According to r²SCAN+rVV10, Ba2AgZn3Sb4 (P-4m2) has a density of states at the Fermi level of 0.25 per eV per atom. At the DFT (r2SCAN) level, Cr₃FeP₄ (Pm, no. 6) shows a density of states at the Fermi level of 0.34 per eV per atom. According to DFT (r2SCAN), Zr₂Pd₂In (P4/mbm, no. 127) has a density of states at the Fermi level of 0.54 per eV per atom. According to DFT (r2SCAN), Ti₄C₃ (R3̄m, no. 166) has a density of states at the Fermi level of 0.38 per eV per atom. According to DFT (r2SCAN), LuCrB₄ (Pbam, no. 55) has a density of states at the Fermi level of 0.034 per eV per atom. According to DFT (r2SCAN), Y2Co17H3 (R-3m) has a density of states at the Fermi level of 0.77 per eV per atom. According to r²SCAN+rVV10, Ba12Ga3O4 (Im-3) has a density of states at the Fermi level of 0.44 per eV per atom. At the r²SCAN+rVV10 level, K₂YPaSe₄ (P2/m, no. 10) shows a density of states at the Fermi level of 0.39 per eV per atom. According to DFT (r2SCAN), NbFeAl (Imma, no. 74) has a density of states at the Fermi level of 0.61 per eV per atom. According to r²SCAN+rVV10, K₃Ce₂PaS₆ (C2/m, no. 12) has a density of states at the Fermi level of 0.54 per eV per atom. At the DFT (r2SCAN) level, HfRhPdCu (Pmmm, no. 47) shows a density of states at the Fermi level of 0.17 per eV per atom. At the DFT (r2SCAN) level, BaYRh₄ (F4̄3m, no. 216) shows a density of states at the Fermi level of 0.71 per eV per atom. At the DFT (r2SCAN) level, Sc₆Sn₅ (Ibam, no. 72) shows a density of states at the Fermi level of 0.66 per eV per atom. According to DFT (r2SCAN), Pd14ZnAl (P4/mmm) has a density of states at the Fermi level of 1.12 per eV per atom. According to DFT (r2SCAN), LaMnAlGe₂ (I4̄m2, no. 119) has a density of states at the Fermi level of 0.17 per eV per atom. At the DFT (r2SCAN) level, BaAu2Sn4 (P42/mnm) shows a density of states at the Fermi level of 0.48 per eV per atom.